First-principles data

Crystal & Space group & System & Theory & Calculated energy gap [eV] \\
\hline
MgSnO2 & P4mm & in the unit cell of CdSnO2 & PBE0@PBE & 3.02 \\
YHfCoNi & Pmc21 & - & TPSS & 0.00 \\
RhNiAl2 & P4/mmm & -3.6% biaxial strain in the (001) plane & RPBE & 0.00 \\
BaCaW2O8 & I-4 & (001) biaxial strain, ε_∥ = -1.5%, ε_⊥ = 0 & DFT-LDA & 4.01 \\